Relaxed structures from a DFT study of Na on Zn's site at the threading edge (a-type) dislocation in ZnO (P63mc)

They can include metastable forms and reference structures, such as a clean host or a free molecule. Learned potentials proposed many of the starting structures, and made any amorphous part.

The defect in the dipole's cell (NaO340Zn339, charge -1), relaxed in r2SCAN:
680
Lattice="27.3351 0 0 1.646 28.0585 -0.0001 0 0 10.4225" pbc="T T T"
Zn 5.951 0.652 0
Zn 9.351 0.663 0
Zn 6.283 9.147 0.015
Zn 9.191 9.246 0.003
Zn 7.691 12.098 0.008
Zn 6.13 14.891 0.003
Zn 9.255 14.922 0.006
Zn 10.825 17.729 0.005
Zn 7.684 17.76 0.005
Zn 6.056 20.543 -0.001
Zn 12.462 20.507 0.001
Zn 9.266 20.559 0.004
Zn 7.617 23.292 0
Zn 10.956 23.279 -0.001
Zn 9.294 26.01 0.001
O 9.183 9.281 1.944
O 21.357 14.136 1.932
O 24.416 14.166 1.932
O 18.343 14.354 1.945
O 27.415 14.429 1.945
O 22.883 16.938 1.894
O 19.919 17.163 1.915
O 25.839 17.227 1.92
O 16.937 17.422 1.948
O 1.492 17.504 1.949
O 21.538 20.045 1.901
O 24.197 20.063 1.869
O 18.646 20.252 1.934
O 27.122 20.299 1.944
O 2.885 20.448 1.95
O 19.582 0.199 1.989
O 22.967 0.187 1.976
O 16.196 0.304 1.987
O 26.389 0.286 1.987
O 2.509 0.466 1.989
O 12.767 0.5 1.99
O 5.952 0.641 1.996
O 9.349 0.655 1.997
O 21.284 2.896 1.981
O 24.663 2.921 1.981
O 0.745 3.034 1.986
O 17.913 2.955 1.985
O 14.521 3.087 1.987
O 4.199 3.233 1.994
O 11.088 3.302 1.996
O 7.653 3.454 2.01
O 22.963 5.633 1.977
O 19.634 5.657 1.978
O 26.31 5.687 1.979
O 2.364 5.831 1.983
O 16.297 5.755 1.98
O 12.923 5.923 1.982
O 5.816 6.116 1.998
O 9.464 6.227 2.001
O 21.326 8.445 1.967
O 18.153 8.532 1.968
O 24.514 8.461 1.967
O 27.67 8.584 1.968
O 15.035 8.699 1.968
O 3.397 8.807 1.966
O 12.013 8.912 1.96
O 6.253 9.195 1.958
O 19.799 11.338 1.956
O 22.897 11.28 1.953
O 25.985 11.38 1.956
O 16.748 11.528 1.96
O 1.672 11.619 1.959
O 13.741 11.745 1.961
O 4.622 11.931 1.957
O 10.793 12.021 1.954
O 7.689 12.114 1.962
O 15.342 14.584 1.957
O 3.066 14.709 1.956
O 12.345 14.806 1.961
O 6.126 14.898 1.964
O 9.257 14.927 1.967
O 13.916 17.61 1.961
O 4.555 17.686 1.961
O 10.826 17.731 1.969
O 7.686 17.759 1.969
O 15.596 20.396 1.956
O 6.062 20.534 1.967
O 12.458 20.503 1.968
O 9.267 20.553 1.972
O 21.151 22.776 1.983
O 17.681 23.001 1.974
O 28.172 23.031 1.976
O 4.256 23.2 1.977
O 14.296 23.174 1.976
O 7.615 23.276 1.98
O 10.953 23.266 1.98
O 22.912 25.51 1.983
O 19.523 25.577 1.983
O 26.324 25.584 1.983
O 2.465 25.779 1.98
O 16.087 25.776 1.983
O 5.9 25.94 1.986
O 12.677 25.939 1.987
O 9.293 25.995 1.989
O 24.637 22.77 2.269
Zn 22.874 18.764 2.504
Zn 20.035 19.013 2.542
Zn 22.935 21.674 2.523
Zn 19.382 22.01 2.538
Zn 19.588 2.073 2.603
Zn 22.979 2.057 2.597
Zn 16.19 2.184 2.603
Zn 26.392 2.162 2.602
Zn 2.511 2.346 2.606
Zn 12.76 2.385 2.606
Zn 5.97 2.533 2.61
Zn 9.34 2.547 2.61
Zn 17.945 4.825 2.604
Zn 21.293 4.764 2.603
Zn 24.646 4.79 2.603
Zn 0.695 4.904 2.605
Zn 14.577 4.96 2.604
Zn 4.137 5.103 2.61
Zn 11.143 5.176 2.611
Zn 7.652 5.356 2.615
Zn 19.716 7.52 2.606
Zn 22.924 7.496 2.605
Zn 26.127 7.545 2.606
Zn 16.543 7.608 2.607
Zn 1.941 7.66 2.608
Zn 13.444 7.737 2.605
Zn 4.978 7.845 2.611
Zn 10.449 7.924 2.606
Zn 21.332 10.302 2.601
Zn 24.472 10.317 2.601
Zn 18.213 10.388 2.602
Zn 27.576 10.439 2.602
Zn 15.167 10.555 2.602
Zn 3.263 10.66 2.6
Zn 12.162 10.761 2.597
Zn 6.208 11.03 2.619
Zn 9.219 11.105 2.614
Zn 22.897 13.13 2.586
Zn 19.783 13.188 2.588
Zn 26.001 13.232 2.588
Zn 16.763 13.386 2.592
Zn 1.672 13.477 2.591
Zn 13.763 13.602 2.596
Zn 4.656 13.777 2.606
Zn 10.765 13.861 2.609
Zn 7.7 13.951 2.617
Zn 21.332 15.976 2.562
Zn 24.454 16.007 2.564
Zn 18.344 16.21 2.577
Zn 27.427 16.288 2.578
Zn 15.361 16.444 2.592
Zn 3.081 16.566 2.597
Zn 6.139 16.749 2.609
Zn 12.334 16.657 2.605
Zn 9.248 16.777 2.613
Zn 25.729 19.084 2.551
Zn 17.08 19.281 2.583
Zn 1.376 19.37 2.576
Zn 4.487 19.548 2.595
Zn 14.001 19.468 2.596
Zn 7.665 19.619 2.604
Zn 10.85 19.59 2.604
Zn 26.449 22.08 2.56
Zn 15.958 22.236 2.574
Zn 2.57 22.297 2.567
Zn 5.946 22.398 2.594
Zn 9.281 22.418 2.6
Zn 12.607 22.363 2.593
Zn 21.217 24.646 2.572
Zn 24.63 24.663 2.601
Zn 17.765 24.868 2.587
Zn 28.097 24.899 2.574
Zn 14.347 25.045 2.596
Zn 4.211 25.071 2.595
Zn 7.606 25.147 2.603
Zn 10.973 25.137 2.603
Zn 22.923 27.386 2.589
Zn 19.517 27.457 2.598
Zn 26.339 27.462 2.586
Zn 2.463 27.654 2.6
Zn 16.086 27.657 2.6
Zn 5.911 27.82 2.604
Zn 12.671 27.821 2.605
Zn 9.298 27.873 2.609
Zn 7.746 8.361 2.787
O 22.899 13.118 4.546
O 19.775 13.174 4.549
O 26.015 13.217 4.55
O 21.329 15.956 4.515
O 24.466 15.985 4.518
O 18.338 16.193 4.542
O 27.438 16.273 4.545
O 22.901 18.729 4.45
O 20.021 18.993 4.504
O 25.738 19.072 4.515
O 1.391 19.346 4.549
O 19.586 2.091 4.591
O 22.978 2.082 4.587
O 16.188 2.203 4.593
O 26.395 2.191 4.59
O 2.513 2.373 4.595
O 12.757 2.403 4.598
O 5.966 2.539 4.605
O 9.342 2.55 4.604
O 17.946 4.838 4.586
O 21.293 4.78 4.583
O 24.645 4.809 4.584
O 0.695 4.926 4.587
O 14.577 4.975 4.588
O 4.139 5.122 4.597
O 11.135 5.193 4.6
O 7.641 5.319 4.616
O 19.717 7.523 4.573
O 22.924 7.502 4.573
O 16.548 7.608 4.572
O 26.128 7.551 4.572
O 1.943 7.665 4.57
O 13.453 7.734 4.568
O 4.981 7.847 4.568
O 10.474 7.919 4.559
O 7.772 8.049 4.626
O 21.33 10.298 4.564
O 24.477 10.313 4.564
O 18.208 10.38 4.566
O 27.585 10.431 4.566
O 15.161 10.544 4.569
O 3.276 10.655 4.566
O 12.157 10.76 4.564
O 6.236 10.972 4.569
O 9.204 11.059 4.561
O 16.751 13.371 4.56
O 1.689 13.464 4.559
O 13.749 13.59 4.566
O 4.677 13.75 4.567
O 10.751 13.841 4.568
O 7.704 13.924 4.571
O 15.354 16.429 4.563
O 3.095 16.545 4.563
O 12.325 16.643 4.571
O 6.147 16.733 4.572
O 9.245 16.764 4.575
O 17.078 19.266 4.557
O 4.495 19.535 4.569
O 13.999 19.457 4.571
O 7.667 19.612 4.577
O 10.849 19.582 4.578
O 22.857 21.647 4.631
O 19.344 22.021 4.568
O 26.522 22.086 4.601
O 15.943 22.24 4.575
O 2.598 22.3 4.566
O 5.953 22.404 4.582
O 9.281 22.423 4.585
O 12.602 22.367 4.583
O 21.203 24.652 4.587
O 24.64 24.715 4.63
O 17.757 24.888 4.585
O 28.116 24.935 4.571
O 4.218 25.093 4.586
O 14.344 25.061 4.588
O 7.608 25.164 4.591
O 10.972 25.151 4.591
O 22.918 27.408 4.586
O 19.513 27.475 4.594
O 26.345 27.501 4.582
O 2.468 27.688 4.591
O 16.082 27.678 4.593
O 5.912 27.841 4.596
O 12.671 27.836 4.596
O 9.299 27.889 4.599
Zn 22.888 16.939 5.144
Zn 19.592 0.203 5.205
Zn 22.967 0.191 5.204
Zn 16.202 0.314 5.205
Zn 26.38 0.3 5.202
Zn 2.504 0.485 5.208
Zn 12.769 0.516 5.208
Zn 5.948 0.649 5.211
Zn 9.351 0.661 5.211
Zn 21.287 2.903 5.206
Zn 24.66 2.93 5.204
Zn 0.741 3.049 5.204
Zn 17.916 2.963 5.206
Zn 14.522 3.1 5.204
Zn 4.199 3.25 5.206
Zn 11.083 3.322 5.203
Zn 7.654 3.435 5.209
Zn 22.963 5.635 5.202
Zn 19.634 5.658 5.202
Zn 26.311 5.69 5.198
Zn 2.374 5.835 5.188
Zn 16.293 5.755 5.195
Zn 12.903 5.925 5.179
Zn 5.847 6.135 5.171
Zn 9.403 6.282 5.156
Zn 21.327 8.441 5.204
Zn 18.157 8.524 5.204
Zn 24.513 8.457 5.205
Zn 27.668 8.576 5.205
Zn 15.043 8.687 5.204
Zn 3.392 8.801 5.206
Zn 12.034 8.908 5.203
Zn 6.282 9.147 5.226
Zn 9.19 9.246 5.214
Zn 19.796 11.332 5.202
Zn 22.899 11.276 5.202
Zn 25.99 11.374 5.202
Zn 16.747 11.519 5.201
Zn 1.675 11.613 5.201
Zn 13.743 11.736 5.203
Zn 4.637 11.911 5.207
Zn 10.787 12.006 5.208
Zn 7.691 12.098 5.219
Zn 21.356 14.133 5.187
Zn 24.423 14.161 5.189
Zn 18.339 14.348 5.189
Zn 27.423 14.427 5.188
Zn 15.337 14.574 5.199
Zn 3.076 14.699 5.201
Zn 12.339 14.796 5.209
Zn 6.129 14.892 5.214
Zn 9.254 14.922 5.217
Zn 19.928 17.163 5.167
Zn 25.837 17.233 5.168
Zn 16.944 17.414 5.192
Zn 1.493 17.502 5.194
Zn 13.918 17.603 5.208
Zn 4.553 17.685 5.209
Zn 10.825 17.729 5.216
Zn 7.683 17.76 5.217
Zn 21.567 19.968 5.163
Zn 24.182 20.01 5.207
Zn 18.674 20.237 5.185
Zn 27.123 20.293 5.179
Zn 15.61 20.395 5.202
Zn 2.872 20.454 5.202
Zn 6.053 20.542 5.211
Zn 12.465 20.506 5.212
Zn 9.266 20.559 5.215
Zn 21.158 22.766 5.202
Zn 24.713 22.817 5.195
Zn 17.695 23.008 5.191
Zn 28.178 23.057 5.187
Zn 4.244 23.215 5.201
Zn 14.305 23.185 5.203
Zn 7.609 23.289 5.21
Zn 10.955 23.278 5.21
Zn 22.912 25.508 5.205
Zn 19.535 25.576 5.201
Zn 26.335 25.604 5.199
Zn 2.454 25.797 5.203
Zn 16.094 25.79 5.204
Zn 5.893 25.955 5.209
Zn 9.292 26.007 5.212
Zn 12.681 25.952 5.209
O 21.356 14.135 7.141
O 24.416 14.165 7.143
O 22.88 16.93 7.088
O 19.918 17.163 7.127
O 25.836 17.231 7.13
O 21.525 20.024 7.085
O 24.185 20.067 7.133
O 18.641 20.252 7.144
O 27.126 20.283 7.129
O 19.586 0.195 7.193
O 22.968 0.18 7.193
O 16.197 0.303 7.197
O 26.388 0.286 7.192
O 2.51 0.467 7.199
O 12.767 0.5 7.201
O 5.952 0.642 7.207
O 9.349 0.655 7.208
O 21.286 2.894 7.192
O 24.662 2.92 7.192
O 0.744 3.034 7.196
O 17.914 2.953 7.195
O 14.522 3.087 7.198
O 4.199 3.234 7.205
O 11.088 3.302 7.207
O 7.653 3.454 7.221
O 22.963 5.632 7.188
O 19.635 5.656 7.189
O 26.309 5.686 7.19
O 2.363 5.831 7.194
O 16.298 5.754 7.19
O 12.923 5.922 7.194
O 5.816 6.116 7.209
O 9.464 6.227 7.212
O 21.326 8.445 7.178
O 18.153 8.531 7.179
O 24.514 8.46 7.178
O 27.67 8.584 7.179
O 15.035 8.698 7.179
O 3.397 8.807 7.177
O 12.014 8.912 7.171
O 6.253 9.195 7.169
O 9.183 9.281 7.155
O 19.799 11.337 7.166
O 22.897 11.28 7.164
O 25.985 11.38 7.166
O 16.748 11.527 7.172
O 1.672 11.619 7.17
O 13.741 11.745 7.172
O 4.622 11.932 7.168
O 10.793 12.021 7.165
O 7.688 12.114 7.173
O 18.342 14.354 7.155
O 27.415 14.431 7.155
O 15.341 14.584 7.168
O 3.065 14.71 7.166
O 12.345 14.806 7.172
O 6.126 14.898 7.176
O 9.257 14.927 7.178
O 16.936 17.421 7.159
O 1.492 17.506 7.157
O 13.916 17.609 7.172
O 4.555 17.686 7.172
O 10.826 17.731 7.18
O 7.686 17.758 7.18
O 2.884 20.448 7.165
O 15.593 20.396 7.166
O 6.061 20.534 7.178
O 12.457 20.503 7.178
O 9.267 20.552 7.182
O 21.133 22.776 7.187
O 24.676 22.795 7.19
O 17.675 23.003 7.177
O 28.202 23.045 7.161
O 4.26 23.2 7.181
O 14.295 23.175 7.186
O 7.616 23.276 7.19
O 10.953 23.266 7.19
O 22.895 25.506 7.187
O 19.522 25.574 7.195
O 26.353 25.591 7.18
O 2.47 25.781 7.191
O 16.085 25.777 7.194
O 5.902 25.94 7.196
O 12.676 25.94 7.198
O 9.294 25.995 7.2
Zn 22.866 18.745 7.721
Zn 22.847 21.621 7.708
Zn 19.589 2.068 7.813
Zn 22.979 2.053 7.812
Zn 16.192 2.183 7.814
Zn 26.392 2.159 7.813
Zn 2.511 2.347 7.816
Zn 12.76 2.385 7.817
Zn 5.97 2.533 7.821
Zn 9.34 2.547 7.821
Zn 17.946 4.823 7.815
Zn 21.294 4.762 7.815
Zn 24.646 4.788 7.815
Zn 0.694 4.904 7.816
Zn 14.577 4.96 7.814
Zn 4.137 5.104 7.821
Zn 11.143 5.176 7.822
Zn 7.652 5.356 7.826
Zn 19.716 7.519 7.817
Zn 22.924 7.496 7.816
Zn 26.127 7.545 7.817
Zn 16.543 7.607 7.817
Zn 1.941 7.66 7.819
Zn 13.444 7.737 7.816
Zn 4.978 7.845 7.822
Zn 10.449 7.924 7.817
Zn 21.331 10.302 7.811
Zn 24.472 10.317 7.811
Zn 18.214 10.387 7.813
Zn 27.576 10.439 7.813
Zn 15.167 10.555 7.813
Zn 3.262 10.66 7.81
Zn 12.162 10.761 7.808
Zn 6.207 11.03 7.83
Zn 9.219 11.105 7.825
Zn 22.896 13.131 7.796
Zn 19.783 13.188 7.798
Zn 26.001 13.232 7.797
Zn 16.763 13.386 7.804
Zn 1.671 13.478 7.801
Zn 13.762 13.602 7.807
Zn 4.655 13.778 7.817
Zn 10.764 13.861 7.821
Zn 7.7 13.951 7.829
Zn 21.333 15.975 7.772
Zn 24.451 16.009 7.773
Zn 18.343 16.209 7.79
Zn 27.426 16.291 7.786
Zn 15.361 16.443 7.804
Zn 3.079 16.567 7.807
Zn 6.138 16.749 7.821
Zn 12.333 16.657 7.816
Zn 9.247 16.777 7.824
Zn 20.021 19.012 7.763
Zn 25.736 19.087 7.773
Zn 17.074 19.281 7.795
Zn 1.374 19.371 7.798
Zn 4.487 19.547 7.808
Zn 13.999 19.468 7.807
Zn 7.665 19.619 7.816
Zn 10.85 19.589 7.815
Zn 19.363 22.013 7.757
Zn 26.495 22.081 7.763
Zn 15.955 22.236 7.785
Zn 2.578 22.299 7.791
Zn 5.947 22.398 7.803
Zn 9.281 22.418 7.81
Zn 12.607 22.363 7.804
Zn 21.213 24.644 7.801
Zn 24.64 24.674 7.797
Zn 17.762 24.869 7.799
Zn 28.107 24.898 7.807
Zn 14.347 25.045 7.807
Zn 4.214 25.07 7.806
Zn 7.606 25.147 7.814
Zn 10.973 25.137 7.814
Zn 22.923 27.376 7.814
Zn 19.52 27.457 7.806
Zn 26.343 27.457 7.815
Zn 2.462 27.656 7.809
Zn 16.086 27.657 7.81
Zn 5.911 27.821 7.814
Zn 12.671 27.821 7.816
Zn 9.298 27.874 7.82
Zn 7.746 8.361 7.999
O 21.318 15.937 9.725
O 24.469 15.97 9.728
O 22.856 18.671 9.659
O 19.995 18.984 9.721
O 25.748 19.053 9.732
O 22.661 21.537 9.747
O 26.687 22.036 9.716
O 24.641 24.907 9.736
O 19.577 2.106 9.8
O 22.978 2.089 9.799
O 16.185 2.205 9.803
O 26.402 2.204 9.8
O 2.516 2.377 9.806
O 12.756 2.405 9.808
O 5.967 2.541 9.815
O 9.342 2.551 9.816
O 17.943 4.844 9.796
O 21.292 4.781 9.795
O 24.646 4.81 9.795
O 0.698 4.93 9.798
O 14.576 4.976 9.799
O 4.141 5.124 9.808
O 11.134 5.194 9.811
O 7.641 5.319 9.827
O 19.716 7.523 9.784
O 22.924 7.501 9.784
O 16.546 7.609 9.783
O 26.128 7.55 9.783
O 1.945 7.665 9.781
O 13.453 7.734 9.779
O 4.982 7.847 9.779
O 10.474 7.919 9.771
O 7.773 8.048 9.837
O 21.329 10.295 9.775
O 24.477 10.31 9.775
O 18.206 10.377 9.777
O 27.587 10.428 9.777
O 15.159 10.544 9.78
O 3.278 10.654 9.777
O 12.156 10.76 9.775
O 6.237 10.971 9.78
O 9.205 11.059 9.772
O 22.898 13.112 9.757
O 19.769 13.167 9.759
O 26.018 13.21 9.76
O 16.748 13.369 9.771
O 1.692 13.459 9.77
O 13.748 13.59 9.777
O 4.681 13.747 9.777
O 10.751 13.841 9.779
O 7.705 13.924 9.782
O 18.332 16.188 9.754
O 27.443 16.262 9.752
O 15.351 16.428 9.774
O 3.103 16.536 9.773
O 12.324 16.643 9.783
O 6.149 16.732 9.784
O 9.246 16.764 9.786
O 1.406 19.325 9.767
O 17.066 19.265 9.767
O 4.502 19.533 9.78
O 13.994 19.456 9.782
O 7.669 19.612 9.788
O 10.849 19.582 9.789
O 19.31 22.026 9.779
O 15.934 22.241 9.786
O 2.636 22.306 9.784
O 5.966 22.405 9.791
O 9.285 22.423 9.796
O 12.6 22.367 9.793
O 21.205 24.655 9.812
O 17.753 24.892 9.797
O 28.123 24.946 9.801
O 4.226 25.099 9.797
O 14.342 25.063 9.799
O 7.612 25.165 9.802
O 10.972 25.152 9.802
O 19.506 27.478 9.803
O 22.895 27.451 9.803
O 26.366 27.538 9.801
O 2.476 27.695 9.8
O 16.079 27.681 9.803
O 5.916 27.845 9.806
O 12.67 27.837 9.807
O 9.3 27.89 9.809
Zn 19.573 0.22 10.421
Zn 22.968 0.188 10.403
Zn 16.197 0.316 10.416
Zn 26.396 0.314 10.417
Zn 2.51 0.489 10.419
Zn 12.767 0.518 10.419
Zn 21.285 2.902 10.415
Zn 24.661 2.929 10.413
Zn 17.909 2.97 10.418
Zn 0.747 3.055 10.416
Zn 14.52 3.102 10.415
Zn 4.202 3.252 10.417
Zn 11.083 3.323 10.415
Zn 7.655 3.436 10.421
Zn 22.963 5.634 10.413
Zn 19.633 5.658 10.412
Zn 26.312 5.69 10.409
Zn 2.376 5.837 10.399
Zn 16.29 5.757 10.407
Zn 12.901 5.926 10.39
Zn 5.848 6.135 10.382
Zn 9.403 6.283 10.367
Zn 21.326 8.439 10.416
Zn 18.155 8.523 10.416
Zn 24.514 8.454 10.416
Zn 27.669 8.574 10.416
Zn 15.042 8.687 10.415
Zn 3.393 8.801 10.418
Zn 12.034 8.908 10.414
Zn 19.794 11.326 10.414
Zn 22.899 11.271 10.413
Zn 25.992 11.369 10.414
Zn 16.746 11.518 10.412
Zn 1.677 11.609 10.412
Zn 13.743 11.736 10.415
Zn 4.638 11.909 10.419
Zn 10.787 12.006 10.419
Zn 21.351 14.117 10.4
Zn 24.426 14.148 10.4
Zn 18.337 14.345 10.4
Zn 27.425 14.419 10.4
Zn 15.336 14.574 10.41
Zn 3.079 14.693 10.413
Zn 12.338 14.796 10.42
Zn 22.883 16.897 10.373
Zn 19.927 17.155 10.377
Zn 25.842 17.215 10.379
Zn 16.942 17.413 10.402
Zn 1.498 17.487 10.407
Zn 13.916 17.603 10.419
Zn 4.554 17.684 10.42
Zn 24.143 19.923 10.385
Zn 21.536 19.971 10.376
Zn 18.658 20.242 10.397
Zn 27.134 20.291 10.396
Zn 15.602 20.397 10.414
Zn 2.875 20.455 10.406
Zn 21.146 22.75 10.406
Na 24.625 22.781 10.379
Zn 17.681 23.014 10.409
Zn 28.192 23.051 10.399
Zn 4.264 23.222 10.417
Zn 14.301 23.187 10.416
Zn 22.931 25.535 10.401
Zn 19.535 25.579 10.411
Zn 26.32 25.616 10.398
Zn 2.462 25.804 10.413
Zn 16.091 25.793 10.416
Zn 5.899 25.96 10.42
Zn 12.68 25.954 10.42
